Calculated properties

HSE06 on r²SCAN geometries gives an O atom (bonded to 2 In and 1 Ga; 3.58 Å from the defect) at an O vacancy (charge 0; the missing O was bonded to 1 In and 2 Ga; nearest metals Ga at 1.5 Å, Ga at 1.7 Å, In at 2.7 Å, Ga at 3.3 Å and Zn at 3.6 Å) in amorphous In-Ga-Zn-O (In:Ga:Zn = 3:2:1) (remark: such values missed their lab check; a learned potential made the glass) an oxygen-17 quadrupolar coupling C_Q of 4.54 MHz. HSE06 on r²SCAN geometries predicts that an O atom (of a hydroxyl; neighbours In at 2.15 Å (which has 6 O), In at 2.16 Å (5 O); H at 0.978 Å; 0.98 Å from the defect) at interstitial H (charge -1; as a hydroxyl; nearest metals In at 2.6 Å, In at 2.7 Å, In at 2.8 Å, Zn at 3.2 Å and In at 3.2 Å) in amorphous In-Ga-Zn-O (In:Ga:Zn = 4:1:1) (remark: such values missed their lab check; a learned potential made the glass; it may ionize in a larger cell; metals trap two of the electrons, and in HSE06 such forms are almost never as stable as charge +1) has an oxygen-17 quadrupolar coupling C_Q of -6.23 MHz and an asymmetry parameter of the nuclear quadrupole interaction of 0.78. HSE06 on r²SCAN geometries gives an O atom (bonded to 1 In, 1 Ga and 1 Zn; 2.73 Å from the defect) at interstitial H (charge -1; as a hydroxyl; nearest metals Ga at 2.3 Å, Zn at 2.4 Å, In at 2.7 Å, Zn at 2.8 Å and In at 2.9 Å) in amorphous In-Ga-Zn-O (In:Ga:Zn = 5:1:3) (remark: such values missed their lab check; a learned potential made the glass; it may ionize in a larger cell; metals trap two of the electrons, and in HSE06 such forms are almost never as stable as charge +1; includes a lasting rearrangement of the glass) an oxygen-17 quadrupolar coupling C_Q of 5.67 MHz. LAK on r²SCAN geometries gives an O atom (bonded to 1 Ga and 3 Zn at 1.87 to 2.06 Å) in amorphous gallium-zinc oxide (1:5 Ga:Zn) (non-defective cell, melt-quench realization 5) (remark: such values missed their lab check; a learned potential made the glass) an oxygen-17 quadrupolar coupling C_Q of 3.32 MHz.